Computed values

Crystal; Symmetry; System; Theory; Remark; Result
Ca₂CuLa; P4mm, #99; neutral Ca vacancy (V_Ca) (13-fold site), 32-atom supercell; PBEsol; -; "mean outward shift of the defect site's first shell of neighbours -0.043 Å; largest shift of a host atom 1.063 Å"
NaSrCuF6; P312; neutral Sr interstitial, 27-atom cell; GAM; -; "net spin moment of the cell 4 μB; largest spin moment on one atom 1.004 μB"
GeIr₂La; I4₁/amd, #141; Si substituting for Ge (Si_Ge), dopant: Si, 25%; r2SCAN; -; "lattice constant a 4.177 Å; lattice constant c 35.92 Å; mean distance from the doped site to its 5 nearest neighbours 2.411 Å; change in volume per atom -1.095 %"
Cs₂F₅OSb; I4mm, #107; K substituting for Cs (K_Cs), on 1 of 8 sublattice sites; rev-vdW-DF2; -; substitution energy 0.27 eV
AuBi₂Ni(101̄0); P3̄m1, #164; film 11.3 angstroms in thickness; r²SCAN+rVV10; -; density of states within about 0.2 eV of the Fermi level 0.473 states/eV per atom
GeSiO4; P-421m; (001) surface, 5.6 Å film; r2SCAN; -; calculated band gap 3.65 eV
CaLa₂Pd₂; P4/mbm, #127; -; PBEsol; -; "elastic constant C33 87.12 GPa; elastic constant C44 20.03 GPa; Poisson's ratio (Hill average) 0.385; longitudinal speed of sound in a polycrystal 3.412 km/s; transverse speed of sound in a polycrystal 1.475 km/s; elastic Debye temperature 167.7 K"
CaCu12; C2/m; neutral Cu vacancy (site 2 of 3), 26-atom cell, Ca-rich; PET-MAD-S 1.6 (machine-learned potential); -; formation energy 0.91 eV
Ru2TaNbC3; P-1; -; PBEsol; -; "density of states within about 0.4 eV of the Fermi level 0.397 states/eV per atom; energy of mixing from Ru2Ta2C3 and Ru2Nb2C3 in the C2/m structure -0.771 meV/atom"
Fe₂GeHf; Fm3̄m, #225; neutral Fe vacancy (V_Fe), 32-atom supercell; PBEsol; doubtful; "net spin moment of the cell 0.213 μB; largest spin moment on one atom 0.055 μB"
Cd3STe2; Imm2; neutral Li interstitial, 30-atom cell; r2SCAN; -; largest shift of a host atom 0.152 Å
AlMn₂(101); I4/mmm, #139; film 10.5 angstroms in thickness; HSE06; doubtful: it includes the strain energy of another functional's geometry; surface energy 2.96 J/m2
AlHg₂RbTe₄; I222, #23; -; DD-RSH-CAM; -; calculated band gap 2.21 eV
As₂Cu₂Sr(100); P4/nmm, #129; film 8.5 angstroms in thickness; optPBE-vdW; -; density of states within about 0.2 eV of the Fermi level 0.508 states/eV per atom
MnCrAlO4; Imma; neutral Al vacancy, 28-atom cell; r2SCAN; -; "net spin moment of the cell 8.998 μB; largest spin moment on one atom 4.069 μB"
CdMgTe₄Zn₂; I4̄, #82; vanadium substituting for Zn (site 1 of 2), on 1 of 8 sublattice sites; PBEsol; -; "net spin moment of the cell 3 μB; largest spin moment on one atom 2.501 μB"